First-principles data

Within MGGAC, Al3BP3As (space group #25) (remark: doubtful) is found to have a hole conductivity effective mass (directional harmonic mean) of 0.376 m_e.
Within DFT-HSE06, CsScCdF6 (space group #149) (remark: doubtful) is found to have a hole conductivity effective mass (directional harmonic mean) of 6.528 m_e.
Within DFT-HSE06, Li2MgCl2Br2 (space group #65) (remark: doubtful) is found to have a hole conductivity effective mass (directional harmonic mean) of 1.102 m_e.
Within r2SCAN+SOC, ordered Lu2S2Te0.5Se0.5 (space group #12) (remark: doubtful) is found to have a hole conductivity effective mass (directional harmonic mean) of 0.397 m_e.
BaCaOS (space group #186) was studied in PBEsol+U (remark: doubtful), where its hole conductivity effective mass (directional harmonic mean) equals 2.473 m_e.
Within r2SCAN+rVV10, AgPbBr3 (space group #6) (remark: doubtful) is found to have a hole conductivity effective mass (directional harmonic mean) of 1.125 m_e.
AgAu3Br3I (space group #8) was studied in mBEEF (remark: doubtful), where its hole conductivity effective mass (directional harmonic mean) equals 2.436 m_e.
ordered PbMgS1.5Se0.5 (space group #25) was studied in TM (remark: doubtful), where its hole conductivity effective mass (directional harmonic mean) equals 0.553 m_e.
KIrSe2 (space group #166) was studied in DFT (LDA), where its hole conductivity effective mass (directional harmonic mean) equals 0.755 m_e.
Within DFT (LDA), SnZrI4Cl2 (space group #2) is found to have a hole conductivity effective mass (directional harmonic mean) of 0.630 m_e and an ω_max(Γ) of the simulation cell of 279.7 cm⁻¹.
Within AK13, BeZnSn2As4 (space group #82) is found to have a hole conductivity effective mass (directional harmonic mean) of 0.183 m_e.
CsKSeS (space group P3m1) was studied in WC (remark: doubtful), where its hole conductivity effective mass (directional harmonic mean) equals 1.826 m_e.